Computed values

| Formula | Space group | System | Functional | Result |
|---|---|---|---|---|
| Mo | Im-3m | ordered alloy with antimony at a site fraction x = 1/16 on the molybdenum sublattice, uncharged Mo15Sb ordered cell, symmetry Pm-3m, pulled along [100] under uniaxial stress | r²SCAN | transverse strain along [010] at 1% tensile strain -0.3 %; transverse strain along [010] at 2.5% tensile strain -0.7 %; transverse strain along [010] at 5% tensile strain -1.4 %; transverse strain along [010] at 7.5% tensile strain -2.1 %; transverse strain along [010] at 10% tensile strain -2.9 %; transverse strain along [010] at 12.5% tensile strain -3.7 % |
| cubic Al3Sc | Pm-3m | L1₂ structure, uniaxial-stress compression along [100] | r²SCAN | transverse strain ε_[010] under an applied compressive strain of 11% 3.4 %; transverse strain ε_[010] under an applied compressive strain of 11.4% 3.6 %; transverse strain ε_[010] under an applied compressive strain of 12% 4.1 %; transverse strain ε_[010] under an applied compressive strain of 14% 6.6 % |